DFT results

A Cl-on-S substitution (site 1 of 3) in Ba2TeS4 (P21/m) (site fraction 1/16) was studied in DFT-r2SCAN, where its total magnetic moment per cell equals 1 Bohr magnetons and its largest single-site spin moment (m_max) equals 0.079 Bohr magnetons.
A neutral Li interstitial defect in BiMg2Na3O6 (C2/m) (supercell of 36 atoms) was studied in r2SCAN+D4, where its total magnetic moment per cell equals 1 Bohr magnetons and its largest single-site spin moment (m_max) equals 0.150 Bohr magnetons.
Within DFT-r2SCAN, P substituting for O (next to 2 Pb) in K2PbO3 (Cmc21) (1 in 18) is found to have a total magnetic moment per cell of 1 Bohr magnetons and a largest single-site spin moment (m_max) of 0.568 Bohr magnetons.
A neutral Mn antisite on the Se site in NiMnSe2O8 (P-3m1) (supercell of 36 atoms) was studied in DFT-PBEsol (remark: not the ground state; doubtful: the moment doesn't fit the electron count, so bands are partly filled on this k-mesh), where its total magnetic moment per cell equals 21.52 Bohr magnetons and its largest single-site spin moment (m_max) equals 4.259 Bohr magnetons.
A neutral Al vacancy (site 4 of 7) in Al7P2As3Sb2 (R3m) (supercell of 56 atoms) was studied in r2SCAN+D3(BJ) (remark: doubtful: the moment doesn't fit the electron count, so bands are partly filled on this k-mesh), where its total magnetic moment per cell equals 1.518 Bohr magnetons and its largest single-site spin moment (m_max) equals 0.227 Bohr magnetons.
C substituting for N (site 2 of 8) in InAlN2 (Pm) (6.25% C) was studied in DFT-PBEsol (remark: doubtful: the k-mesh, or the interpolation on it, may be too coarse), where its total magnetic moment per cell equals 0.498 Bohr magnetons and its largest single-site spin moment (m_max) equals 0.125 Bohr magnetons.
Within DFT-HSE06, an As-on-S substitution (site 2 of 2) in Pb4S3Te (Cmmm) (site fraction 1/12) (remark: doubtful) is found to have a total magnetic moment per cell of 0.000 Bohr magnetons and a largest single-site spin moment (m_max) of 0.000 Bohr magnetons.
An Au-on-Pt substitution (next to 8 Co and 4 Pt) in Pt5Co4 (I4/mmm) (site fraction 1/15) was studied in SCAN+rVV10 (remark: doubtful), where its total magnetic moment per cell equals 29.4 Bohr magnetons.
Within DFT-PBEsol, a Mn-on-Cu substitution in wurtzite-stannite Cu2MgSiSe4 (site fraction 1/8) is found to have a total magnetic moment per cell of 4.074 Bohr magnetons and a largest single-site spin moment (m_max) of 3.648 Bohr magnetons.
A neutral Cd vacancy (site 1 of 3) in Hg2Cd3MgTe6 (P3m1) (supercell of 36 atoms) was studied in DFT-HSE06 (remark: doubtful), where its total magnetic moment per cell equals 0.000 Bohr magnetons.
Within DFT-PBEsol, a Si-on-Ni substitution in NiBaO2 (Cmcm) (site fraction 1/8) is found to have a total magnetic moment per cell of 2 Bohr magnetons and a largest single-site spin moment (m_max) of 0.795 Bohr magnetons.
Within DFT-r2SCAN, a Sb-on-Te substitution in Ga2HgSe2Te2 (C2) (site fraction 1/10) is found to have a total magnetic moment per cell of 1 Bohr magnetons and a largest single-site spin moment (m_max) of 0.316 Bohr magnetons.
Ti substituting for Al (site 9 of 9) in InAl9Sb10 (P1) (1 in 18) was studied in DFT-PBEsol, where its total magnetic moment per cell equals 1 Bohr magnetons and its largest single-site spin moment (m_max) equals 0.823 Bohr magnetons.
A Hf-on-Lu substitution in Ti2Lu2O7 (C2/m) (site fraction 1/6) was studied in DFT-r2SCAN, where its total magnetic moment per cell equals 1 Bohr magnetons and its largest single-site spin moment (m_max) equals 0.297 Bohr magnetons.
Within DFT (LDA), a Pb-on-In substitution in InLa3O6 (Cmc21) (site fraction 1/4) is found to have a total magnetic moment per cell of 1 Bohr magnetons and a largest single-site spin moment (m_max) of 0.222 Bohr magnetons.
Within DFT (LDA), a Pb-on-Ga substitution in Heusler GaMnCo2 (Fm-3m) (site fraction 1/8) (remark: doubtful) is found to have a total magnetic moment per cell of 33.42 Bohr magnetons.